The (10-12) surface plane of Ni5P4 (pentanickel tetraphosphide) in P6_3mc was studied in RPBE, where its adsorption energy of C by RPBE equals 2.636 eV, its adsorption energy of CH3 by RPBE equals 0.29 eV and its adsorption energy of C less that of CH3 by RPBE equals 2.35 eV. a (100)-oriented rock-salt hafnium carbide surface was studied in RPBE, where its adsorption energy of C by RPBE equals 2.61 eV. Within RPBE, a (010)-oriented Ba3Al2Si3 surface in Cmcm is found to have an adsorption energy of C by RPBE of 3.13 eV. Within RPBE, a (100)-oriented Ca3AlAs3 surface in Pnma is found to have an adsorption energy of C by RPBE of 3.89 eV. Within RPBE, a (001)-oriented Ni2CrS4 surface in Imma is found to have an adsorption energy of C by RPBE of 3.43 eV. Within RPBE, Cu2ZnGeTe3S in Cm (remark: +4.04 eV on another face) is found to have an adsorption energy of C by RPBE of 4.32 eV. Within RPBE, a (11-20)-oriented Mn6Co5Ga surface in P3m1 (slab: large) is found to have an adsorption energy of C by RPBE of 1.10 eV, an adsorption energy of O by RPBE of -1.08 eV and an adsorption energy of C less that of O by RPBE of 2.17 eV. Within RPBE, the (001) surface of CuGa2AsTe2 in I-4m2 is found to have an adsorption energy of C by RPBE of 5.14 eV. Within RPBE, the (110) surface of Hf3Ni3Sb4 in I-43d (remark: relaxed again to a volume 10% larger than its try's) is found to have an adsorption energy of C by RPBE of 2.13 eV. Within RPBE, a (100)-oriented Zr6Mn7 surface in C2/m (slab: large) is found to have an adsorption energy of C by RPBE of 0.74 eV, an adsorption energy of O by RPBE of -2.36 eV and an adsorption energy of C less that of O by RPBE of 3.11 eV. a (121)-oriented ThMnAl surface in Imma was studied in RPBE, where its adsorption energy of C by RPBE equals 1.58 eV. Within RPBE, the (10-10) surface of Nb5Ga4 in P63/mcm is found to have an adsorption energy of C by RPBE of 0.94 eV. a (010)-oriented FeGaAl surface in Pmmm was studied in RPBE, where its adsorption energy of C by RPBE equals 2.11 eV. a (110)-oriented chalcopyrite copper gallium telluride surface was studied in RPBE, where its adsorption energy of C by RPBE equals 4.56 eV. Within RPBE, SrZn2 in Imma (remark: relaxed again to a volume 10% larger than its try's) is found to have an adsorption energy of C by RPBE of 3.11 eV. Within RPBE, the (100) surface plane of CdP4 (cadmium tetraphosphide) in P2_1/c is found to have an adsorption energy of C by RPBE of 3.86 eV. wurtzite magnesium telluride in P6_3mc was studied in RPBE (remark: +5.13 eV on another face), where its adsorption energy of C by RPBE equals 5.38 eV. Within RPBE, the (0001) surface of Hf2AlC MAX phase in P63/mmc is found to have an adsorption energy of C by RPBE of 1.43 eV. Cu11Ga3 in Amm2 was studied in RPBE (remark: relaxed again to a volume 8% larger than its try's), where its adsorption energy of C by RPBE equals 3.57 eV. KAgSn3 in I4mm was studied in RPBE (remark: relaxed again to a volume 9% larger than its try's), where its adsorption energy of C by RPBE equals 4.13 eV. a (110)-oriented MnFeSn4 surface in I422 was studied in RPBE, where its adsorption energy of C by RPBE equals 2.71 eV. The (116) surface of Pt7SnSi2 in I4/mmm was studied in RPBE, where its adsorption energy of C by RPBE equals 2.55 eV, its adsorption energy of O by RPBE equals 0.52 eV and its adsorption energy of C less that of O by RPBE equals 2.03 eV. a (10-11)-oriented LiLaSb surface in P6_3/mmc was studied in RPBE, where its adsorption energy of C by RPBE equals 1.35 eV. Zr2AlC MAX phase in P63/mmc was studied in RPBE, where its adsorption energy of C by RPBE equals 1.57 eV.